DFT results

We ran PBEsol on HSE06 geometries on the carbon-boron pair (C_{N}–B_{Si}) in beta-Si3N4 (space group P63/m, no. 176) (charge -1, spin 1/2, on the N site with 3 Si at a mean 1.73 Å, about Cs symmetry, nucleus: N with 3 Si at 1.72 to 1.74 Å, 2.92 Å from the atom with the most spin, mean of 2 alike) and found that its ¹⁴N isotropic hyperfine coupling constant is 2.51 MHz, its ¹⁴N dipolar HFCC A_dip (A∥ = A_iso + 2A_dip) is 0.81 MHz, its C_Q(¹⁴N) is -2.17 MHz and its N↑ − N↓ in the atom's Voronoi cell is 0.013 electrons.